First-principles data

- B6P [R-3m]: PET-MAD-S 1.6+D3(BJ) (machine-learned potential) mean atomic volume 8.6 Å^3/atom